First-principles data

We ran DFT (r2SCAN) on Hf1 La2 P4 Zr1 [P2/m, no. 10] and found that its mean Bader basin volume (La) is 21.4 Å³, its mean Bader basin volume (Hf) is 14.1 Å³, its mean Bader basin volume (Zr) is 14.2 Å³ and its mean Bader basin volume (P) is 26.8 Å³.
We ran DFT (r2SCAN) on Fe14 Ir1 Rh1 [P4/mmm, no. 123] and found that its plasma frequency is 5.11 eV, its rms Fermi velocity is 4.33 ×10⁵ m/s, its resistivity times mean free path is 10.9 ×10⁻¹⁶ Ω m², its lowest plasma frequency is 5.07 eV, its highest plasma frequency is 5.20 eV and its resistivity times mean free path along best axis is 10.6 ×10⁻¹⁶ Ω m².